near-interface O vacancy in Si₄O₅N₂/Si(001), 1.9 Å into the amorphous Si4O5N2 from interface 1, total charge 0, reaction: among the atoms of Si-Si + H2O, a step that breaks Si-Si and O-H and forms Si-H and Si-H by HSE06 (remark: one path at one site in one model; a more direct path may be much lower; not checked against measurements) => energy at the top of the minimum-energy path relative to the unreacted neutral site and isolated H₂O 1.79 eV
ordinary Ge–Ge bond in the vicinity of the interface of nitrided GeO₂ with (001) germanium, 1.1 Å into the Ge from interface 2, total charge 0, reaction: among the atoms of Ge-Ge + H2O, a step that breaks Ge-Ge and O-H and forms Ge-H and Ge-H by HSE06 (remark: one path at one site in one model; a more direct path may be much lower; not checked against measurements) => energy at the top of the minimum-energy path relative to the unreacted neutral site and isolated H₂O 2.49 eV